Computed values

## Mn-substituted GaAs (F-43m, 3.12% Mn occupancy on the Ga site, 6.9×10²⁰ cm⁻³), neutral dopants in a periodic supercell, lattice constants fixed at the undoped r2SCAN values, -43m site symmetry, without SOC
r2SCAN results
remark: not checked against measurements
ε̄_d(min) − EV of the Mn d level in the conduction band, minority spin: 1.89 eV
lower edge of the minority-spin Mn d resonance in the conduction band relative to the valence band maximum: 1.55 eV
highest energy of the minority-spin Mn d-like states in the conduction band above the top of the valence band: 2.66 eV
occupied fraction of the Mn d-derived minority-spin level inside the conduction band: 0.0 %
fraction on the manganese atom of the minority-spin Mn d level in the conduction band: 52 %